{"compound": "rhombohedral NaN3(10-10)", "system": "6.3 Å film", "method": "rev-vdW-DF2", "electron affinity (EA) [eV]": 3.05}
{"compound": "SrPt2Zn3", "space_group": "P6/mmm", "system": "neutral O interstitial, 36-atom cell, from the pure elements", "method": "HSE06", "remark": "doubtful: it includes the strain energy of another functional's geometry", "E_form [eV]": -2.66}
{"compound": "YNiSiN(100)", "space_group": "#129", "system": "9.0 Å film", "method": "r2SCAN+rVV10", "E_vac − E_F [eV]": 3.69}
{"compound": "Zr4PtCu", "space_group": "P4/mmm", "system": "Co substituting for Pt, 1 in 4", "method": "PET-OMat-S (machine-learned potential)", "substitution energy [eV]": 1.52}